Calculated properties

When tetragonal Al3Ag (space group No. 123) (at the lattice parameters of CuAl3) is calculated with DFT (PBEsol), the lowest q = 0 optical phonon frequency ν_opt (minus sign if imaginary) is 106.0 1/cm.
When cubic AlRu2Ga (space group No. 225) is calculated with DFT (PBEsol), the lowest q = 0 optical phonon frequency ν_opt (minus sign if imaginary) is 173.5 1/cm.
When tetragonal InSc3N4 (space group No. 123) is calculated with DFT (PBEsol), the lowest q = 0 optical phonon frequency ν_opt (minus sign if imaginary) is 120.0 1/cm.
When a sheet of WMoTe4 (-1.6% biaxial strain in its plane) is calculated with Stillinger-Weber (force field), the lowest q = 0 optical phonon frequency ν_opt (minus sign if imaginary) is 88.06 1/cm.
We ran PET-OMAD-S (machine-learned potential) on rhombohedral CuRu (space group No. 166) and found that its lowest q = 0 optical phonon frequency ν_opt (minus sign if imaginary) is 138.8 1/cm.
When hexagonal SiCO4 (space group No. 186) is calculated with SevenNet-0+D3(BJ) (machine-learned potential), the lowest q = 0 optical phonon frequency ν_opt (minus sign if imaginary) is -196.9 1/cm.
We ran PET-OMAD-S (machine-learned potential) on rhombohedral Al2AsBi (space group No. 160) (at the lattice parameters of Al2AsSb) and found that its lowest q = 0 optical phonon frequency ν_opt (minus sign if imaginary) is 42.14 1/cm.
When AlBN2 (space group P-4m2) (+2.4% shear strain between [100] and [001]) is calculated with DFT (PBEsol), the lowest q = 0 optical phonon frequency ν_opt (minus sign if imaginary) is 423.4 1/cm and the mean electronic dielectric constant ε∞ is 4.864.
We ran r2SCAN meta-GGA on SrPbSn2O6 (space group P4/mmm) and found that its lowest q = 0 optical phonon frequency ν_opt (minus sign if imaginary) is -82.79 1/cm.
When hexagonal titanium monoaluminide (space group No. 187) ((11-20) plane strained biaxially by +1.6%, remaining dimensions unchanged) is calculated with r2SCAN meta-GGA, the lowest q = 0 optical phonon frequency ν_opt (minus sign if imaginary) is 172.4 1/cm.
We ran DFT (PBEsol) on Al4PSb2As (space group Pmm2) (at 8 GPa) and found that its lowest q = 0 optical phonon frequency ν_opt (minus sign if imaginary) is 47.95 1/cm.
We ran DFT (PBEsol) on rhombohedral magnesium metastannate (space group No. 161) and found that its lowest q = 0 optical phonon frequency ν_opt (minus sign if imaginary) is 187.6 1/cm.
When a nanosheet of niobium(IV) selenide (under an in-plane biaxial strain of +1.5%) is calculated with DFT-LDA, the lowest q = 0 optical phonon frequency ν_opt (minus sign if imaginary) is 127.1 1/cm.
We ran MACE-MPA-0 (machine-learned potential) on rhombohedral Ir3RuGeSi3 (space group No. 146) and found that its lowest q = 0 optical phonon frequency ν_opt (minus sign if imaginary) is 77.17 1/cm.
We ran GFN1-xTB (tight binding) on tetragonal GaInN2 (space group No. 115) (+1.5% axial strain in the [001] direction) and found that its lowest q = 0 optical phonon frequency ν_opt (minus sign if imaginary) is 103.3 1/cm.
When Al2AsSb (space group R3m) (-1% biaxial strain in the (11-20) plane) is calculated with DFT (PBE), the lowest q = 0 optical phonon frequency ν_opt (minus sign if imaginary) is 57.39 1/cm.
When tetragonal Ti2LaKO6 (space group No. 123) ((001) plane strained biaxially by +2.4%, remaining dimensions unchanged) is calculated with DFT (PBEsol), the lowest q = 0 optical phonon frequency ν_opt (minus sign if imaginary) is -187.8 1/cm, the mean electronic dielectric constant ε∞ is 6.562 and the directionally averaged long-wavelength refractive index is 2.562.
When rhombohedral Al3In2NP4 (space group No. 160) is calculated with GFN1-xTB (tight binding), the lowest q = 0 optical phonon frequency ν_opt (minus sign if imaginary) is 35.74 1/cm.
When monoclinic Sn3SSeTe (space group No. 8) is calculated with PET-OMAD-S (machine-learned potential), the lowest q = 0 optical phonon frequency ν_opt (minus sign if imaginary) is 31.87 1/cm.
When rhombohedral AlYN2 (space group No. 160) is calculated with PET-OMAD-S (machine-learned potential), the lowest q = 0 optical phonon frequency ν_opt (minus sign if imaginary) is 143.2 1/cm.
When orthorhombic Hf2PbBaO6 (space group No. 38) is calculated with DFT-LDA, the lowest q = 0 optical phonon frequency ν_opt (minus sign if imaginary) is -33.17 1/cm.
We ran DFT (PBE) on half-Heusler SnInLi and found that its lowest q = 0 optical phonon frequency ν_opt (minus sign if imaginary) is 139.8 1/cm.
When trigonal elemental selenium (space group No. 152) is calculated with DFT (PBE) (remark: doubtful: it relaxed to a cell whose proportions differ from the given one's by over 8%), the lowest q = 0 optical phonon frequency ν_opt (minus sign if imaginary) is 95.63 1/cm.
We ran MACE-MPA-0 (machine-learned potential) on tetragonal NbSr2ScO6 (space group No. 123) and found that its lowest q = 0 optical phonon frequency ν_opt (minus sign if imaginary) is -168.4 1/cm.
We ran Stillinger-Weber (force field) on Cd3ZnSe4 (space group Pm) and found that its lowest q = 0 optical phonon frequency ν_opt (minus sign if imaginary) is 72.78 1/cm.
When cubic AlCu (space group No. 227) is calculated with DFT (PBEsol), the lowest q = 0 optical phonon frequency ν_opt (minus sign if imaginary) is 127.9 1/cm.
When cubic BiAgPd2 (space group No. 225) is calculated with DFT (PBEsol), the lowest q = 0 optical phonon frequency ν_opt (minus sign if imaginary) is 106.2 1/cm.
We ran PET-OMat-S+D3(BJ) (machine-learned potential) on trigonal SnVS4 (space group No. 156) and found that its lowest q = 0 optical phonon frequency ν_opt (minus sign if imaginary) is 29.16 1/cm.
We ran SevenNet-0 (machine-learned potential) on monoclinic AlBiGa2O6 (space group No. 8) and found that its lowest q = 0 optical phonon frequency ν_opt (minus sign if imaginary) is 57.86 1/cm.
We ran PET-OMAD-S (machine-learned potential) on GaSb (space group P63mc) (on the lattice of InSb) and found that its lowest q = 0 optical phonon frequency ν_opt (minus sign if imaginary) is 47.90 1/cm.
When rhombohedral LiSbBr4 (space group No. 166) is calculated with vdW-DF-C09, the lowest q = 0 optical phonon frequency ν_opt (minus sign if imaginary) is 14.72 1/cm.
We ran rev-vdW-DF2 on trigonal WSeTe (space group No. 164) ((0001) in-plane biaxial strain of +1%) and found that its lowest q = 0 optical phonon frequency ν_opt (minus sign if imaginary) is 22.29 1/cm.